Calculations on a Ga atom (bonded to 4 O; 3.29 Å from the defect) at an O vacancy holding two H (charge 0; as two H on metals; the missing O was bonded to 4 Zn; nearest metals Zn at 2.0 Å, Zn at 2.1 Å, Zn at 2.4 Å, Zn at 2.8 Å and Zn at 2.9 Å) in amorphous ternary oxide containing gallium and zinc in a mole ratio of 1 to 5 with HSE06 on r2SCAN geometries (remark: such values missed their lab check; a learned potential made the glass; includes a lasting rearrangement of the glass) yield a gallium-71 quadrupolar coupling C_Q of -18.7 MHz.

Calculations on a Ga atom (bonded to 4 O at 1.81 to 1.86 Å) in amorphous In-Ga-Zn-O (In:Ga:Zn = 2:1:2) (defect-free, quenched sample 5) with r²SCAN (remark: such values missed their lab check; a learned potential made the glass) yield a gallium-71 quadrupolar coupling C_Q of -11.3 MHz and an electric field gradient asymmetry parameter of 0.43.

With r²SCAN, we obtain for a Ga atom (bonded to 4 O at 1.84 to 1.95 Å) in amorphous ternary oxide containing gallium and zinc in a mole ratio of 1 to 2 (defect-free, quenched sample 5) (remark: such values missed their lab check; a learned potential made the glass) a gallium-71 quadrupolar coupling C_Q of 21.7 MHz and an electric field gradient asymmetry parameter of 0.34.

With r²SCAN, we obtain for a Ga atom (bonded to 4 O at 1.81 to 1.90 Å) (the 3rd highest in coupling of 3 such) in amorphous Ga-Zn oxide (Ga:Zn = 1:1) (defect-free, quenched sample 3) (remark: such values missed their lab check; a learned potential made the glass) a gallium-71 quadrupolar coupling C_Q of 15.2 MHz and an electric field gradient asymmetry parameter of 0.41.